* ordered MgS0.25Se0.5Te0.25 [C222, orthorhombic], uniaxial [001] strain of -1.6%: r2SCAN hole eff. mass (directional harmonic avg.) 1.263 m_0, total energy per atom referenced to zero strain 0.572 meV atom⁻¹, applied uniaxial stress (σ > 0 for tension) -0.406 GPa